DFT results

According to DFT-r2SCAN, hafnium substituting for titanium (HfTi) in K2TiO3 (potassium metatitanate) in Cmcm (1 out of 6) (remark: doubtful: two programs disagree under PBEsol) has a substitution energy of -0.24 eV.
According to DFT (LDA), germanium substituting for carbon (GeC) (site 1 of 2) in Y2C3N6 in C2/m (1 out of 9) (remark: doubtful: it includes the strain energy of another functional's geometry) has a substitution energy of 2.42 eV.
According to DFT-HSE06, arsenic substituting for nitrogen (AsN) (next to 1 Hf, 4 Nb and 1 Ti) in HfTi2NbN4 in P4mm (1 out of 16) has a substitution energy of 3.73 eV.
According to DFT-r2SCAN, Mo substituting for Fe in HfFeAl5 in P4/mmm (1 in 4) has a substitution energy of 1.30 eV.
According to r2SCAN+rVV10, Ni substituting for Pt (next to 5 Al and 7 Pt) in Pt5Al3 in Pbam (1 in 20) has a substitution energy of 0.48 eV.
According to OFR2, Bi substituting for Ir (site 2 of 2) in TaIr in Pmma (1 in 12) (remark: doubtful: it includes the strain energy of another functional's geometry) has a substitution energy of 3.19 eV.
At the PET-OMat-S (machine-learned potential) level, germanium substituting for arsenic (GeAs) in In3AlP2As2 in Amm2 (1 out of 8) shows a substitution energy of 1.21 eV.
According to DFT-PBEsol, zirconium substituting for tantalum (ZrTa) in TaWN in P4/nmm (1 out of 8) has a substitution energy of -1.21 eV.
According to DFT-HSE06, tin substituting for ruthenium (SnRu) in CsCl-type ruthenium monoaluminide (1 out of 16) (remark: doubtful: it includes the strain energy of another functional's geometry) has a substitution energy of 0.30 eV.
According to DFT-r2SCAN, tantalum substituting for titanium (TaTi) (3-fold site) in WTiC2 in P31m (1 out of 9) has a substitution energy of 0.06 eV.
At the DFT-r2SCAN level, platinum substituting for silver (PtAg) in Ba4Ag2Ga in R-3m (1 out of 8) shows a substitution energy of -1.21 eV.
At the DFT (LDA) level, lead substituting for indium (PbIn) in In2MnZr2S6 in C2/m (1 out of 6) (remark: not the ground state; doubtful: it includes the strain energy of another functional's geometry) shows a substitution energy of 0.06 eV.
At the r2SCAN+rVV10 level, cadmium substituting for copper (CdCu) (site 1 of 2) in enargite-type copper selenophosphate (1 out of 12) shows a substitution energy of 0.18 eV.
At the r2SCAN+SOC level, zirconium substituting for tin (ZrSn) in Ba2SnBiO6 in Fm-3m (1 out of 4) shows a substitution energy of -5.18 eV.
At the DFT-PBEsol level, indium substituting for magnesium (InMg) in MgCd2ZnTe4 in P1 (1 out of 4) shows a substitution energy of 1.83 eV.
At the vdW-DF3-opt2 level, Sb substituting for Hg (site 1 of 2) in MgHg2Zn2Te5 in R3m (1 in 8) (remark: doubtful: it includes the strain energy of another functional's geometry) shows a substitution energy of 1.48 eV.